{"formula": "chalcopyrite SnZnP₂(110) surface", "sg": "No. 122", "case": "6.0 Å film", "xc": "HSE06@PBE", "E_vac − E_CBM [eV]": 4.94, "expt.": "SnZnP2 (chalcopyrite, I-42d): electron affinity 4.25 eV"}
{"formula": "zinc-blende CdO", "xc": "HSE", "computed band gap Eg [eV]": 1.00, "expt.": "CdO (phase not stated): optical gap 2.1 eV (table mostly from optical gaps)"}
{"formula": "HfZr3O8", "sg": "P-4m2", "case": "neutral Hf vacancy, 48-atom cell, from the pure elements", "xc": "GGA-PBE", "energy of formation [eV]": 16.12}
{"formula": "2H-MoSe₂", "case": "neutral molybdenum on the selenium site, under +3.6% of biaxial strain in the (0001) plane, 24-atom cell, Mo-rich", "xc": "rev-vdW-DF2", "energy of formation [eV]": 4.07}